First-principles data

HSE06 on r2SCAN geometries predicts that a Zn atom (neighbours O at 1.95, 1.99 and 2.07 Å; H at 1.61 Å; nearest metal Zn at 2.79 Å; 1.61 Å from the defect) at interstitial H (charge -1; as H on metal; nearest metals Zn at 1.6 Å, In at 2.1 Å, Ga at 2.7 Å, Zn at 2.8 Å and In at 3.2 Å) in amorphous In-Ga-Zn oxide (In:Ga:Zn = 2:1:1) (remark: such values missed their lab check; a learned potential made the glass; usually not the lowest form at this charge) has a ⁶⁷Zn quadrupole coupling constant (C_Q) of 23.5 MHz and an EFG asymmetry parameter η of 0.18.
ωB97M-V/SMD//B3LYP-D4 with 12 explicit outer waters plus a DLPNO-CCSD(T) correction found without them predicts that the aqueous-phase complexation reaction TaO(OH)3(H2O)2 + NCS⁻ + H⁺ ⇌ Ta(NCS)(OH)4(H2O) + H2O (ligand, in any protonation state: thiocyanate) (remark: not checked against measurements, and ωB97M-V/SMD's mean absolute error on binding constants is 1.8 log units) has a log K at 25 °C of 1.8.
DD-PBE0 on HSE06 geometries gives iron replacing silicon in β-Si3N4 in P63/m, hexagonal (q = 0, S = 2, approx. Cs point group) (remark: the ground state is unsure) a net spin magnetization summed over all Fe sites of 3.50 electrons, a net spin magnetization summed over all N sites of 0.39 electrons and a net spin magnetization summed over all Si sites of 0.11 electrons.
r2SCAN + T-matrix and Boltzmann transport gives silicon replacing beryllium in wurtzite BeO in P63mc, hexagonal (charge state 0, orientational average) (remark: this method missed its lab check) a critical defect concentration for a 10% drop in κ_L at 300 K of 4.6e+18 cm^-3 and a critical defect concentration for a 50% drop in κ_L at 300 K of 5e+19 cm^-3.
RPBE at r2SCAN's lattice predicts that a vacancy of O next to interstitial H in InGaZnO4 in P2/m (Ga and Zn ordered in rows, charge +1, Cs symmetry, local vibrational mode: the 2nd highest of 3) has a harmonic vibrational frequency (84-site supercell, single k-point) of 860 cm^-1.
r2SCAN+rVV10 gives a w-AlN(0001) parallel-plate capacitor (MoSi2(110) plates, shorted, V = 0) (8 cation planes thick, tetragonal MoSi2 strained to fit the film, abrupt single-domain model, polarized from bottom to top, with one N moved from the film's outermost layer into the electrode at the bottom interface, one per 75 Å², neutral cell, planes counted from the interface that the polarization points away from) (remark: not checked against measurements; an electrode reconstructed) a layer-resolved out-of-plane cation–anion polar shift (cation layer 7) of 0.59 Å and a layer-resolved out-of-plane cation–anion polar shift (cation layer 8) of 0.62 Å.
r2SCAN meta-GGA predicts that a hydroxyl's O at an O vacancy holding two H (charge +2) in amorphous InGaZnO_x (In/Ga/Zn molar ratio 4/2/3) (remark: such values missed their lab check; a learned potential made the glass) has an average absolute ¹⁷O quadrupole coupling constant C_Q for 6 sites of 5.18 MHz, a 6-site minimum of the magnitude of C_Q = eQV_zz/h for O-17 of 2.47 MHz, an unsigned ¹⁷O QCC (C_Q), max. over 6 sites of 6.63 MHz and a standard deviation (1σ) of the magnitude of the ¹⁷O quadrupolar coupling constant C_Q over 6 sites of 1.58 MHz.
r2SCAN-D4//ωB97X-D3(BJ) predicts that the gas-phase dissociative ionization e⁻ + SiF2(OMe) → SiF(OMe)⁺ + F + 2 e⁻ (remark: not checked against measurements) has a thermodynamic energy threshold E_thr at 0 K of 13.97 eV.
r2SCAN+rVV10//rev-vdW-DF2 predicts that the cyclic adsorbate cyclo[C(CH2CH3)CH2CH2CHCHCH] on a Ru(10-11) slab (remark: the same calculation in rev-vdW-DF2 missed its lab check) has an adsorbate binding energy (negative = attractive) of -3.28 eV and a ΔE_f [CH4(g)/H2(g) reference] of 5.36 eV.
CCSD(T)//ωB97X-D3(BJ) predicts that gaseous PHEt (name: ethylhydridophosphorus) (remark: not checked against measurements) has a vertical ionisation energy (VIE) of 8.71 eV, an adiabatic ionisation potential (AIP) for forming the rearranged cation of 7.98 eV, a VEA of 0.87 eV, an adiabatic electron affinity (EA_a) of 1.00 eV and a vertical photodetachment energy of the anion of 1.00 eV.
r2SCAN meta-GGA gives an O atom (neighbours Ga at 1.82 Å (which has 5 O), Ga at 1.84 Å (4 O), Ga at 1.89 Å (4 O); 3.07 Å from the defect) at an O vacancy (charge +2; the missing O was bonded to 3 Ga; nearest metals Ga at 2.2 Å, Ga at 2.4 Å, Ga at 2.7 Å, Ga at 3.4 Å and Ga at 3.5 Å) in amorphous form of Ga2O3 (remark: not checked against measurements; a learned potential made the glass; without the cell's charged background, about 0.2 eV higher per unit of positive charge; with the core hole its sign may differ) an initial-state chemical shift of the O 1s binding energy from its mean in the defect-free film of 0.18 eV and an initial-state ΔBE(O 1s) vs. the same atom without the defect of 0.38 eV.
DD-PBE0 on HSE06 geometries gives a complex of a substitutional indium atom and a silicon interstitial in Si (charge state 0, total spin 1/2, point group approx. Cs) (remark: probably depends on the cell's size) a net spin magnetization summed over all In sites of 0.03 electrons and a net spin magnetization summed over all Si sites of 0.97 electrons.
r2SCAN ΔSCF gives C on Si's site next to F on O's site in alpha-quartz SiO2 in P3221 (charge -1, atom: C with 3 O at 1.41 to 1.46 Å and 1 Si at 2.15 Å, part of the defect) (remark: such values missed their lab check) a C 1s XPS chemical shift vs. C on the Si site (q = 0) of -3.98 eV, an initial-state component of the C 1s XPS chemical shift, referenced to carbon substituting for silicon in the 0 charge state of -3.49 eV and a C 1s XPS shift due to final-state effects (referenced to carbon substituting for silicon in the 0 charge state) of -0.49 eV.
ωB97M-V/SMD//B3LYP-D4 gives the aqueous oxidation of the Ge-H bond of GeH(GeH3)2-H (a cluster model of germanium) by HO2⁻ (4 further explicit waters, etchant at 1 mol/L, one-step oxidation) (remark: this method missed its lab check; B3LYP-D4 and ωB97M-V disagree, so the saddle may be misplaced; probably too high, as this functional overestimates saddles with a long O-O bond; ωB97M-V's barriers for Ge and SiGe are far above those from measured etch rates) a largest free energy barrier at 25 °C measured from the reactants or any preceding minimum of 131.1 kJ/mol, a decadic logarithm of the Eyring–Polanyi rate per bond in s⁻¹ at 25 °C with etchant at 1 mol dm⁻³ of -10.2 and a per-bond log_10(k_TST/L mol⁻¹ s⁻¹) at 25 °C in the dilute limit of -10.2.
r2SCAN+rVV10 gives a gain peak (mostly the Si-H stretch of SiH bonded to Ge and two Si) in the infrared difference spectrum (after less before, reacting groups only, field normal to the surface, 20 cm-1 line width) of the step AsH3(g) → AsH2* + H* (at the two atoms of one dimer (bare Si and bare Si)) on clean Si0.5Ge0.5(001)-2×1 (2.5 nm² per periodic cell) (remark: the product may have lower forms) a harmonic wavenumber of 2159 cm^-1.
scalar-relativistic ωB97M-V gives a neutral S atom interacting with a neutral In atom in vacuum (lowest-lying state found, classical elastic scattering, repulsive part of the interaction, vs. relative kinetic energy) (remark: not checked against measurements; the basis may hold a barely bound electron too tightly) a momentum transfer cross-section σ_mt at a collision energy of 3000 eV of 0.623 Å².
r2SCAN meta-GGA gives an unsupported 1.17-nm-thick nanosheet with (100) faces, made of NbP in I41md, tetragonal (thickness of 7 atomic planes) (remark: magnetic here, unlike the bulk, perhaps spuriously; functionals differ widely on its moments) a g(E_F), electronic density of states per atom at the Fermi level of 0.430 states/(eV atom).
r2SCAN-D4//ωB97X-D3(BJ) predicts that the gas-phase dissociative ionization e⁻ + SnCl3(NMe2) → SnCl2(NMe2)⁺ + Cl + 2 e⁻ (remark: not checked against measurements) has a thermodynamic energy threshold E_thr at 0 K of 11.24 eV.
r2SCAN meta-GGA predicts that an In atom (with a share of the trapped electrons; neighbours O at 2.08, 2.14 and 2.23 Å; nearest metal In at 2.83 Å; 1.76 Å from the defect) at an O vacancy (charge 0; the missing O was bonded to 3 In; nearest metals In at 1.8 Å, In at 1.9 Å, In at 2.7 Å, Zn at 3.0 Å and Zn at 3.3 Å) in amorphous InZnO_x (In/Zn = 1/1) (remark: such values missed their lab check, which had only other elements; a learned potential made the glass; the sign means little, as η is near 1) has an indium-115 quadrupolar coupling C_Q of 269 MHz and an EFG asymmetry parameter η of 0.98.
r2SCAN meta-GGA predicts that N on O's site next to Na on Mg's site in MgO in Fm-3m (charge +3, C1 symmetry) has an average distance between the defect N atom and 2 neighboring O atoms of 1.396 Å and a total magnetic moment (spin contribution) of 1 μ_B.
GGA-PBEsol predicts that zirconium replacing aluminum in AlAs (in the q = +1 charge state) has a radial distance R of the 4 nearest As atoms from Zr of 2.58 Å and a Zr–As bond-stretching stiffness for each of the 4 As atoms closest to Zr of 8.1 eV/Å².
harmonic transition-state theory on rev-vdW-DF2 gives the elementary step AlCl2I* + * → AlCl2* + I* on Al3Ti(110) with Al termination (remark: this method missed its lab check on barriers) a lg(k_fwd/s⁻¹) at 200 °C of 11.7, a lg(k_fwd/s⁻¹) at 300 °C of 11.9, a lg(k_fwd/s⁻¹) at 400 °C of 12.0, a 300 °C reverse rate constant per site at unit coverages, log10(k/s⁻¹) of 11.7 and a log10 γ at 300 °C, γ = reaction probability per gas-surface collision of 0.0.
CCSD(T)//ωB97X-D3(BJ) predicts that the dissociation of HfF(OH)3 into Hf(OH)3 and F in the gas phase (remark: not checked against measurements) has a bond dissociation energy at 0 K of 6.93 eV.
r2SCAN meta-GGA gives tetragonal (P42/nmc) ZrO2 with Ga on 6.25% of the cation sites and compensating vacancies on 1.56% of the O sites (clamped to the polar phase's (111) plane at -2% biaxial strain, in its own lowest orientation, one quasi-random Zr30Ga2O63 cell) (remark: not checked against measurements; the tetragonal cell is distorted, and is tetragonal only on average) an average high-frequency dielectric constant ε_∞ of 4.92.